DFT results

## Ba4Zr2SnPbO12 [I4/mmm]
DFT-PBEsol results
energy of mixing from Ba2ZrSnO6 and Ba2ZrPbO6 in the P4/mmm structure: -1.399 meV/atom